Computed values

We ran SevenNet-0 (machine-learned potential) on Zr₃Nb₃Ir₂ [Pmm2, no. 25] and found that its bulk modulus B_0 is 180 GPa.